Calculated properties

1. thermal ALD of CoSi2 on Co/Si-terminated CoSi2(110) from Co(iPr-amd)2, then SiHCl3, then H2, doses: 10 Pa for 2 s then 100 Pa for 10 s then 100 Pa for 10 s, with 5 s purges, iPr-amd: N,N'-diisopropylacetamidinate: a mean-field microkinetic model on optB88-vdW//rev-vdW-DF2 (worse than guessing on published processes) (remark: this model missed its lab check; the precursor already loosens a ligand as it lands; the model has no sink for the precursor's carbon, so any that stays limits growth; some by-products' volatility is assumed; self-limited growth, off the film's composition) net number of Co atoms deposited per unit area per cycle at 400 °C 0.67 atoms/nm², net number of Si atoms deposited per unit area per cycle at 400 °C 0.00 atoms/nm²
2. thermal Co(EtCp)2/NH$_3$ process depositing Co on Co(0001), doses: 10 Pa for 2 s then 100 Pa for 10 s, with 5 s purges: a mean-field microkinetic model on r²SCAN+rVV10//rev-vdW-DF2 (worse than guessing on published processes) (remark: this model missed its lab check; the model has no sink for the precursor's carbon, so any that stays limits growth; saturation is unsure, as dense layers rebuild the surface; no growth of Co, with solid C favoured; that may be false, as this functional puts deposition too far uphill) net number of Co atoms deposited per unit area per cycle at 100 °C 0.00 atoms/nm², net number of Co atoms deposited per unit area per cycle at 200 °C 0.00 atoms/nm², net number of Co atoms deposited per unit area per cycle at 300 °C 0.00 atoms/nm²